## Y2Ni4InGe3 [P-4m2, tetragonal]
r²SCAN results
ε″ (interband, 3 eV): 9.2
ε″ (interband, 5 eV): 8.7

## Mg2VIr3 [Cmmm, orthorhombic]
r²SCAN results
ε″ (interband, 0.5 eV): 54
ε″ (interband, 0.75 eV): 49
ε″ (interband, 1 eV): 36
ε″ (interband, 1.25 eV): 32
ε″ (interband, 1.5 eV): 37
ε″ (interband, 2 eV): 33

## ScRuPdAl [P4mm, tetragonal]
r²SCAN results
ε″ (interband, 0.5 eV): 33
ε″ (interband, 0.75 eV): 38
ε″ (interband, 1 eV): 45
ε″ (interband, 1.25 eV): 34
ε″ (interband, 1.5 eV): 28
ε″ (interband, 2 eV): 16

## Ba2IrGa7 [P-4m2, tetragonal]
r²SCAN results
ε″ (interband, 3 eV): 13
ε″ (interband, 5 eV): 7.8

## Te [Pnnm, orthorhombic]
r2SCAN+rVV10 results
ε″ (interband, 3 eV): 9.2
ε″ (interband, 5 eV): 5.1

## Ba2AuAl7 [P4mm, tetragonal]
r²SCAN results
ε″ (interband, 3 eV): 17
ε″ (interband, 5 eV): 4.7

## Sr2Pd5Cu5 [Pmmm, orthorhombic]
r²SCAN results
ε″ (interband, 0.5 eV): 23
ε″ (interband, 0.75 eV): 25
ε″ (interband, 1 eV): 25
ε″ (interband, 1.25 eV): 25
ε″ (interband, 1.5 eV): 22
ε″ (interband, 2 eV): 14

## Y2CoGaC [P4/mmm, tetragonal]
r²SCAN results
ε″ (interband, 0.5 eV): 71
ε″ (interband, 0.75 eV): 49
ε″ (interband, 1 eV): 23
ε″ (interband, 1.25 eV): 26
ε″ (interband, 1.5 eV): 20
ε″ (interband, 2 eV): 20

## Ti4HgGaN2 [P-6m2, hexagonal]
r²SCAN results
ε″ (interband, 0.5 eV): 62
ε″ (interband, 0.75 eV): 47
ε″ (interband, 1 eV): 47
ε″ (interband, 1.25 eV): 37
ε″ (interband, 1.5 eV): 26
ε″ (interband, 2 eV): 20

## HfTaAl6 [P4/mmm, tetragonal]
r²SCAN results
ε″ (interband, 3 eV): 29
ε″ (interband, 5 eV): 13

## MnInCr4S8 [F-43m, cubic]
r²SCAN results
ε″ (interband, 3 eV): 6.5
ε″ (interband, 5 eV): 7.8

## Ti6CBi [R-3m, rhombohedral]
r²SCAN results
ε″ (interband, 0.5 eV): 36
ε″ (interband, 0.75 eV): 29
ε″ (interband, 1 eV): 26
ε″ (interband, 1.25 eV): 31
ε″ (interband, 1.5 eV): 28
ε″ (interband, 2 eV): 31

## LaPdAgZn [R3m, rhombohedral]
r²SCAN results
ε″ (interband, 3 eV): 9.6
ε″ (interband, 5 eV): 5.5

## LaIr6Si4 [P-6m2]
r²SCAN results
ε″ (interband, 3 eV): 18
ε″ (interband, 5 eV): 11

## NiRuAl2 [Fm-3m, cubic]
r²SCAN results
ε″ (interband, 3 eV): 11
ε″ (interband, 5 eV): 5.0

## Na3Mn4F12 [Im-3, cubic]
r2SCAN+U results
ε″ (interband, 0.5 eV): 2.4
ε″ (interband, 0.75 eV): 0.56
ε″ (interband, 1 eV): 0.24
ε″ (interband, 1.25 eV): 0.19
ε″ (interband, 1.5 eV): 0.06
ε″ (interband, 2 eV): 0.00